DFT results

| formula | system | method | E_vac − E_VBM [eV] |
|---|---|---|---|
| argutite (GeO2) | (101) surface, 9.7 Å thick film | DFT (PBE) | 7.33 |